DFT results

| Compound | Space group | Case | Functional | Remark | Quadrupolar coupling constant C_Q of ¹¹⁵In [MHz] | Voronoi spin population of the atom [electrons] |
|---|---|---|---|---|---|---|
| bixbyite In2O3 | Ia-3 | oxygen-site nitrogen paired with indium-site gallium, charge +3, spin 1, on the In site with 6 O at a mean 2.19 Å, about C1 symmetry, nucleus: In with 6 O at 2.09 to 2.44 Å, 3.3 Å from the atom with the most spin | DD-PBE0 on HSE06 geometries | the ground state is unsure | 209 | 0.008 |